Computed values

According to PBEsol (partly with r²SCAN force constants) + T-matrix and Boltzmann transport, a Na interstitial defect (Na(i)) in cubic BN (net charge +1 per defect, number density 1 x 10^20/cm^3, scattering by free charge carriers excluded) (remark: the same calculation in r2SCAN missed its lab check on dopants that give free carriers; the defect's scattering is probably a little low) has an average defect scattering rate of 3 THz phonons from the force-constant difference alone of 0.62 ns⁻¹, an average defect scattering rate of 4 THz phonons from the force-constant difference alone of 2.1 ns⁻¹, an average defect scattering rate of 6 THz phonons from the force-constant difference alone of 13 ns⁻¹, an average defect scattering rate of 8 THz phonons from the force-constant difference alone of 48 ns⁻¹, an average defect scattering rate of 12 THz phonons from the force-constant difference alone of 200 ns⁻¹ and an average defect scattering rate of 16 THz phonons from the force-constant difference alone of 210 ns⁻¹.
According to RPBE on rescaled r²SCAN geometries, an isolated [100] nanowire with a diameter of 0.43 nm, made of Rh (Fm-3m, cubic) (4 atoms per unit cell) (remark: not checked against measurements) has a per-atom excess energy E_exc vs. bulk (0 K) of 1.898 eV atom⁻¹ and an effective surface energy γ_eff at 0 K (excess energy per nominal area) of 2.31 J/m2.
At the ωB97X-D3(BJ) level, gaseous RuCl(OH)⁺ (quartet, cation of: chloro(hydroxo)ruthenium) shows a ZPE correction of 0.377 eV.
According to ωB97M-V/SMD//B3LYP-D4 with no outer waters, the solute C7H6O3 in liquid H2O (singlet, protonated at carboxyl O and phenolic O; ligand, in any protonation state: salicylate) has an orbital energy of the HOMO of -8.823 eV, a LUMO energy (may be a diffuse state) of 0.393 eV, a continuum solvation free energy ΔG_solv of -26.5 kJ mol⁻¹ and a dipole magnitude of 3.48 D.
At the r²SCAN level, Fe_Al at the (110) APB in Al1 As1 (F-43m, cubic) (after a lateral shift from the ideal structure, charge state 0) (remark: not checked against measurements) shows a ΔE_seg (site adjacent to the fault plane, nearest position, negative = segregation favored) of -0.220 eV.
At the r²SCAN with semicore states level, a Ga atom (bonded to 4 O at 1.80 to 1.88 Å) (the lower in coupling of 2 such) in amorphous In-Ga-Zn-O (In:Ga:Zn = 10:1:1) (defect-free quenched configuration #4) (remark: such values missed their lab check; a learned potential made the glass) shows a ⁷¹Ga quadrupole coupling C_Q (eQV_zz/h) of -14.9 MHz.
According to PBEsol (partly with r²SCAN force constants) + T-matrix and Boltzmann transport, Sc on the Mg site (ScMg) in periclase (MgO) (net charge +1 per defect, number density 1 x 10^20/cm^3, scattering by free charge carriers excluded) (remark: the same calculation in r2SCAN missed its lab check on dopants that give free carriers) has an avg. phonon-defect scattering rate (ΔM only, f = 2 THz) of 0.080 ns⁻¹, an avg. phonon-defect scattering rate (ΔM only, f = 3 THz) of 0.51 ns⁻¹, an avg. phonon-defect scattering rate (ΔM only, f = 4 THz) of 2.2 ns⁻¹, an avg. phonon-defect scattering rate (ΔM only, f = 6 THz) of 40 ns⁻¹, an avg. phonon-defect scattering rate (ΔM only, f = 8 THz) of 42 ns⁻¹ and an avg. phonon-defect scattering rate (ΔM only, f = 12 THz) of 14 ns⁻¹.
According to r²SCAN+rVV10, ZrO2 in the tetragonal P42/nmc phase with 12.5% titanium substitution on the cation sublattice (polar-phase (001) in-plane lattice, ε∥ = 0%, this phase in its lowest-energy epitaxial orientation, single quasirandom Zr28Ti4O64 supercell) (remark: this method missed its lab check; the tetragonal cell is distorted, and is tetragonal only on average; linear only in small fields) has a direction-averaged clamped-strain static permittivity of 52.7, an ε⊥ at constant strain (4-fold axis in-plane) of 65.8, a lowest principal clamped static permittivity ε^S of 19.0, a middle eigenvalue of the static dielectric tensor at fixed strain of 55.4 and a maximum principal static dielectric constant, strain-clamped of 83.6.
At the r²SCAN + T-matrix and Boltzmann transport level, Cl on the N site (ClN) in wurtzite AlN (charge state +2, free-carrier scattering neglected, defect concentration 1 × 10²⁰ cm⁻³, directionally averaged) (remark: this method missed its lab check on dopants that give free carriers; the defect's scattering is probably a little low) shows a drop in κ_lat at T = 300 K of 51 % and a 300 K thermal resistivity rise due to defects of 3.0 m K/kW.
At the RPBE//r²SCAN+rVV10 level, the reaction Ge2H6(g) + H* → GeH3* + GeH4(g) (exchange with a surface group; the molecule's Ge atom gives one of its own H atoms to the leaving group, and takes the surface's) at a surface Si atom on H-passivated Si0.75Ge0.25(001)-(2×1) strained to the Si lattice constant (−1.0%) (2.36 nm² surface cell) (remark: not checked against measurements; one random arrangement of the alloy) shows an E_ads before reaction (negative = bound) of 0.39 eV, a reaction energy after desorption of the gaseous product, relative to the separated reactants of 0.03 eV, an E_rxn with the gaseous product still adsorbed, relative to the separated reactants of 0.15 eV and an energy needed to release the adsorbed product into the gas phase of -0.12 eV.
According to HSE06 ΔSCF on r²SCAN+rVV10 geometries, an F atom (bonded to Hf; accepting an H bond from N; F-Hf 1.95 Å) of intact adsorbed HfF4 on a-Si3N4 with 4.3 NH2/nm² and 4.3 NH/nm² (surface coverage 0.86 nm⁻²) (remark: not checked against measurements; one small patch, and a learned potential made the glass; the surface is metastable, as it has a lower form) has a F 1s binding energy shift relative to F bonded to Hf in gas-phase HfF4 of -3.63 eV.
According to r²SCAN, Cl substituting for Si at the coincidence interface of tetragonal WSi2(110) with Si-terminated 3C-SiC(111) (1 solute per 0.71 nm², 4:9 surface unit cell match, twist angle 0.2°, SiC strain -1.7% and -2.5%) (remark: not checked against measurements; an idealized interface, with no sites tried inside the SiC) has a min E_seg vs. substitutional solute in bulk WSi2 (E_seg < 0: segregation favored) of -3.62 eV.
At the r²SCAN level, interstitial H near the interface of pseudomorphic Al0.25Ga0.75N on GaN(0001) (5.0 Å into the Al0.25Ga0.75N from interface 1, the Ga face, (0001), of GaN against Al0.25Ga0.75N, bonded to 1 Ga + 1 N at charge +1, bonded to 1 Al + 2 Ga at charge -1) (remark: one site in one model; the same calculation in HSE06 missed its lab check) shows a (+1/-1) charge transition level above the VBM of GaN of 2.22 eV.
At the B2GP-PLYP-D3(BJ)//ωB97X-D3(BJ) level, the unimolecular decomposition of CHF2OCH3(g) to CHF2OCH2(g) and H(g) (parent molecule: difluoromethyl methyl ether) (remark: not checked against measurements) shows a bond dissociation energy at 0 K of 4.16 eV.
At the r²SCAN-D4//ωB97X-D3(BJ) level, the gas-phase abstraction reaction of ScBr3 with SiH3 to give ScBr2 and SiH3Br (remark: the same calculation in ωB97M-V missed its lab check on activation energies; the saddle lies below the separated products) shows a H(TS) − H(separated reactants) at 298 K on the doublet (S = 1/2) surface of -32.8 kJ mol⁻¹.
According to rev-vdW-DF2, the reaction Ta(CH3O)(NH)* → Ta(CH3O)N* + H* on N-terminated ε-TaN(10-11) has a N–H distance in the transition state, breaking bond of 1.32 Å, a magnitude of the imaginary frequency at the transition state in the rigid-slab approximation of 1297 cm⁻¹, a net adsorbate charge at the transition state from Bader analysis of 0.17 e and a ΔZPE‡ (forward) of -0.14 eV.
At the rev-vdW-DF2//r²SCAN+rVV10 level, MoF6 adsorbed on a full inhibitor layer of butanethiol (bound by BuSH → C4H9S* + ½ H2; 5.6 per nm²), less one molecule per cell, on clean TiN (100) facet (1.78 nm² supercell) (remark: not checked against measurements; it binds more strongly between the inhibitors; the adsorbed precursor is ionized, so this holds only at about one per cell; the reference layer relaxed to a lower form) shows an adsorption energy of the intact molecule, negative when bound of -0.90 eV.
At the r²SCAN with semicore states level, an O atom (bonded to 3 In and 1 Zn at 2.07 to 2.25 Å) in amorphous In-Ga-Zn oxide (In:Ga:Zn = 3:2:1) (defect-free, quenched sample 2) (remark: such values missed their lab check; a learned potential made the glass) shows a ¹⁷O QCC (C_Q) of -2.48 MHz.
According to LDA, wurtzite GaN with B on 4.17% of the cation sites (stress-free, one quasi-random Ga46B2N48 cell, uniform polarization reversal through the layered hexagonal structure) (remark: not checked against measurements) has a polarization reversal barrier of 474.3 meV per formula unit and a ΔE between final and initial polarization states, E_final − E_initial, with dopants kept on their original sites of 0.0 meV per formula unit.
According to ωB97M-V/SMD//B3LYP-D4, the third transition state in the aqueous cleavage of the Al-O bond of Al(OH)2(H2O)-OSi(OH)3 (a cluster model of a silicate of Al) by HF2⁻ with NH4⁺ (3 further explicit waters, etchant at 1 mol/L, its parts already together, a path on which the metal first binds the new group; at this point: H transfer) has a Wiberg bond index (WBI) for the Al-O bond to the departing group of 0.34, a partial charge on the central Al from IAO population analysis of 1.51 e and an IAO charge q(O) of the leaving atom of -0.98 e.
At the one-shot HSE06 on r²SCAN+rVV10 orbitals and geometries level, an unsupported (111) nanosheet comprising 4 cationic layers of orthorhombic Pca21-ZrO2 (polar axis along c, clean surfaces) (remark: this method missed its lab check; the k-mesh can miss a band edge) shows an ionization energy from the bulk VBM at the positive polar surface of 7.64 eV and an ionization energy from the bulk VBM at the negative polar surface of 8.71 eV.
According to r²SCAN, In on Si's site at the extrinsic stacking fault on (111) in SiC (F-43m) (charge -1) has a Q_Bader(In), site nearest the fault plane of 1.27 e, a nearest-neighbor distance of In on the site nearest the fault plane of 2.128 Å, a Q_Bader(In), far from the fault of 1.24 e and a nearest-neighbor distance of In far from the fault of 2.123 Å.
At the optB86b-vdW level, monolayer SnS2 on monolayer GaSe in antiparallel AbbA BaC stacking (sites labeled bottom to top, uppercase for anions and lowercase for cations, strained to the same lattice parameter) (remark: not checked against measurements) shows an electrostatic potential jump from the vacuum below to the vacuum above of -131.1 mV, a wavenumber of the rigid-layer shear mode of 16.0 cm⁻¹ and a LB mode frequency (rigid-layer approximation) of 29.8 cm⁻¹.
According to r²SCAN-D4//ωB97X-D3(BJ), the gas-phase dissociative ionization e⁻ + SeHI → SeI⁺ + H + 2 e⁻ (remark: not checked against measurements) has a 0 K thermochemical threshold energy of 11.53 eV.